First-principles data

Crystal & Space group & Theory & Remark & Energy of mixing ΔE$_{mix}$ (reference states: In$_{5}$As$_{2}$Sb$_{3}$ and Al$_{5}$As$_{2}$Sb$_{3}$, both in space group Cm) [meV per atom] \\
\hline
Al3In2As2Sb3 & Cm & vdW-DF2 & doubtful: it includes the strain energy of another functional's geometry & 6.577 \\